Computed values

monoclinic HfO2, C_O-Ca_Hf associate, charge 0, spin 1, on the O site with 3 Hf at a mean 2.08 Å, about C1 symmetry, nucleus: O with 3 Hf at 2.13 to 2.19 Å and 1 Ca at 2.36 Å, 2.79 Å from the atom with the most spin by HSE06 → ¹⁷O isotropic hyperfine coupling constant -6.82 MHz, ¹⁷O anisotropic hfi parameter (A∥ − a)/2 -2.02 MHz, e²qQ/h for ¹⁷O 1.40 MHz, EFG asymmetry (Vxx − Vyy)/Vzz 0.62, net spin within the atom's Voronoi cell 0.033 electrons, atomic s spin population ρs (PAW sphere) 0.002 electrons
α-Al2O3 (R-3c), Ga on Al's site next to interstitial O, charge +1, spin 1/2, about C1 symmetry, nucleus: O with 1 O at 1.32 Å and 1 Al at 1.77 Å, part of the defect and with the most spin by HSE06 → ¹⁷O isotropic hyperfine coupling constant -40.9 MHz, ¹⁷O anisotropic hfi parameter (A∥ − a)/2 -98.6 MHz, e²qQ/h for ¹⁷O 15.8 MHz, EFG asymmetry (Vxx − Vyy)/Vzz 0.78, net spin within the atom's Voronoi cell 0.530 electrons, atomic s spin population ρs (PAW sphere) 0.008 electrons
monoclinic ZrO2 (P21/c), Hf_Zr-Ti_Zr associate, charge -2, spin 1, about C1 symmetry, nucleus: O with 2 Zr at 2.11 to 2.23 Å, 1 Hf at 2.15 Å and 1 Ti at 2.25 Å, 2.25 Å from the atom with the most spin by PBEsol on HSE06 geometries → ¹⁷O isotropic hyperfine coupling constant 1.56 MHz, ¹⁷O anisotropic hfi parameter (A∥ − a)/2 -1.59 MHz, e²qQ/h for ¹⁷O 0.45 MHz, net spin within the atom's Voronoi cell 0.038 electrons
α-quartz SiO2 (P3221), Ga on Si's site next to Ge on Si's site, charge +1, spin 1, about C1 symmetry, nucleus: O with 1 Ge at 1.83 Å and 1 Ga at 1.95 Å, with the most spin by HSE06 → ¹⁷O isotropic hyperfine coupling constant -24.3 MHz, ¹⁷O anisotropic hfi parameter (A∥ − a)/2 -66.3 MHz, e²qQ/h for ¹⁷O -13.5 MHz, EFG asymmetry (Vxx − Vyy)/Vzz 0.66, net spin within the atom's Voronoi cell 0.899 electrons, atomic s spin population ρs (PAW sphere) 0.013 electrons